Computed values

[HSE06 ΔSCF on r²SCAN+rVV10 geometries] α-cristobalite SiO2(101) with 4.9 single silanols per nm², O atom (in C6H21HfN3O4Ta; bonded to Ta and Hf) of the adsorbed product of the step Ta-O-H* + Hf(NMe2)4 → Ta-O-Hf(NMe2)3* + HNMe2 (earlier: TaCl5 binds at O-H and loses Cl as HCl, then H2O replaces the grafted group's Cl with OH, releasing HCl (four times)), coverage 0.61 per nm² (remark: not checked against measurements; the product may have lower forms): oxygen 1s core-electron binding energy shift (ΔCEBE) from O bonded to 2 H in gaseous H2O = -3.55 eV
[r²SCAN+rVV10//rev-vdW-DF2] the reaction N2H4* + O* → NH2NH* + OH* on Mo/N-terminated β-Mo2N(001) (remark: the same calculation in rev-vdW-DF2 missed its lab check; a lower minimum lies just before the saddle; the top lies below the separated reactants or products): activation energy relative to the separately adsorbed reactants = -0.23 eV